Simulation summary

HSE06 predicts that Au(Zr) in CdI2-type zirconium ditelluride (on 1 of 9 sublattice sites) has a density of states within about 0.4 eV of the Fermi level of 0.208 states/eV per atom.

r2SCAN predicts that Y3PdNiCuAl3 [P3] has a lattice constant a of 7.011 Å and a lattice constant c of 4.019 Å.

HSE06 gives the (001) tetragonal Rh₂ZnIn₅ surface [P4₂/m] (3.6 Å slab) (remark: doubtful: it includes the strain energy of another functional's geometry) a surface energy of 1.29 J/m².

PBEsol gives the (001) monoclinic barium titanate surface [C2/m] (6.0 Å slab) an ionization potential of 5.78 eV.

PBEsol gives a neutral Fr interstitial in Fr4AuCl3 [Cmmm] (32-atom cell, from the pure elements) a formation energy of 1.43 eV.

HSE06 predicts that Va(F)× (3-fold site) in monoclinic ScNiF₅ [C2/c] (28-atom supercell, referenced to the pure elements) (remark: not the ground state; doubtful: it includes the strain energy of another functional's geometry) has a formation energy of 5.12 eV.

r2SCAN predicts that Pd(Ni) in rhombohedral CoNi₂CuAl₄ [R3̄m] (on 1 of 8 sublattice sites) has a lattice constant a of 4.078 Å, a lattice constant c of 20.07 Å, a mean distance from the doped site to its 14 nearest neighbours of 2.699 Å and a change in volume per atom of 1.427 %.

EAM (force field) predicts that monoclinic Pd₃AuCu [C2/c] has a shear modulus (Hill average) of 42.86 GPa, a Young's modulus (Hill average) of 118.7 GPa, a Poisson's ratio (Hill average) of 0.385, a longitudinal speed of sound in a polycrystal of 4.178 km/s, a transverse speed of sound in a polycrystal of 1.807 km/s and an elastic Debye temperature of 248.2 K.

HSE06 predicts that monoclinic Sc₆InGaN₈ [C2] has a computed band gap of 1.95 eV.

r2SCAN gives triclinic iridium ditelluride [P1̄] a density of states within about 0.4 eV of the Fermi level of 0.391 states/eV per atom.

vdW-DF3-opt2 gives a film with its surfaces parallel to the (112̄0) planes of ScTlGeCl₆ (around 10 Å in thickness, indices relative to the ordered structure's axes) an ionization potential of 6.81 eV.

PBEsol predicts that C(N) (site 2 of 4) in tetragonal Ga₆AlN₇ [I4̄m2] (7.14% C substitution) (remark: doubtful) has a net spin moment of the cell of 0.400 μB and a largest spin moment on one atom of 0.157 μB.

r2SCAN+D3(BJ) gives the (010) orthorhombic La₂Cu₂O₅ surface [Pbam] (20.8 Å slab) a work function of 4.05 eV.

HSE06 predicts that Y(Zr) in rhombohedral Zr₂MoFe₃ [R3̄m] (on 1 of 12 sublattice sites) has a density of states within about 0.4 eV of the Fermi level of 0.524 states/eV per atom, a spin polarisation near the Fermi level of 0.94 %, a net spin moment of the cell of 0.197 μB and a largest spin moment on one atom of 2.979 μB.

HSE12s gives Fe5Co6Si [Immm] a net magnetic moment of 2.17 μB per atom.

optB88-vdW predicts that the (100) surface of Zn2SnSiAs4 [I-42m] (14.2 Å film) has a computed smallest direct gap of 0.242 eV.